Computed values

crystal, case, theory, remark, result
α-AlF3(01-12) plus one AlF3 unit, "reaction AlBr3* → AlBr3(g) at the added Al atom (originally bonded to 5 F), 1.92 nm² supercell", HSE06-D3(BJ)//r2SCAN+rVV10, not checked against measurements; a state may be metastable, desorption energy of the etch product 2.70 eV
clean GaAs(110), "reaction In (adatom) + Ga (top layer) → In (top layer) + Ga (adatom) (incorporation of an adatom), 1.35 nm² cell", r2SCAN+rVV10, -, mean length of the In atom's bonds to the host (as an adatom) 3.02 Å; mean length of the In atom's bonds to the host (in the top layer) 2.59 Å